crystal & space group & case & theory & result \\
\hline
PtBi2 & Pnnm & (110) surface, 8.6 Å film & HSE06 & work function Φ 4.27 eV \\
Co2AgCu2 & P3m1 & Zn substituting for Co (site 4 of 4), 25% Zn & HSE06 & near-Fermi-level density of states (DOS, window half-width ≈ 0.4 eV) 0.288 states/eV per atom; near-E_F spin polarization -22.65 %; net spin magnetic moment per cell 5.961 μ_B; maximum spin magnetic moment on a single atom 2.158 μ_B \\